First-principles data

| crystal | system | theory | remark | transition-state energy relative to the adsorbed reactant [eV] |
|---|---|---|---|---|
| the reaction O2* → 2 O* on Rh(211) precovered with 1.7 (Cp) per nm² | 1.78 nm² cell | rev-vdW-DF2 | this method missed its lab check on clean surfaces' barriers; it may split as it lands; the search may have missed a lower arrangement of the layer | 0.20 |